Formula; System; Method; Remark; Result
clean NiSi(010) slab (Miller indices referred to the Pnma cell with b shortest); "surface Ni atom (bonded to H and 4 Si, and to Si of the adsorbate; 0.1 Å above the adsorbate-free surface's top heavy atom) beside reacted SiH2 (split into SiH (on Ni and Si) and H (on Ni)), areal coverage of 0.89 per square nanometer"; PBEsol ΔSCF on r2SCAN+rVV10 geometries; "its lab check passed, but had no case like this; the thin slab distorts; the surface is metastable, as it has a lower form; its calibration, in a metal, may not carry over; other products may be lower"; core-level Ni 2p3/2 binding energy (from the Fermi level, calibrated to one measured line) 853.44 eV
bare NiAl(110); "surface Ni atom (bonded to 5 Al and 4 Ni, and to Cl of the adsorbate; 0.2 Å below the adsorbate-free surface's top heavy atom; one of 2 alike) beside reacted ClF3 (split into Cl (on Al and Ni) and 3 × F (on Al)), coverage 1.08 per nm²"; r2SCAN ΔSCF on r2SCAN+rVV10 geometries; "its lab check passed, but had no case like this; other products may be lower"; "core-level Ni 2p3/2 binding energy (from the Fermi level, calibrated to one measured line) 852.30 eV; core-level Ni 2p3/2 binding-energy shift (relative to the substrate's own line) -0.57 eV; initial-state part of the Ni 2p3/2 shift (relative to the substrate's own line) -0.52 eV; final-state (screening) part of the Ni 2p3/2 shift (relative to the substrate's own line) -0.05 eV"